r2SCAN+rVV10 predicts that Fr3RhO3 (P21/m) has a mean Bader charge (Fr) of 0.82 e, a mean Bader charge (Rh) of 0.86 e and a mean Bader charge (O) of -1.11 e.
r²SCAN gives Tb6Ni2Ga (Immm) a permittivity at 633 nm (ε1) of -4.0 and a permittivity at 633 nm (ε2) of 20.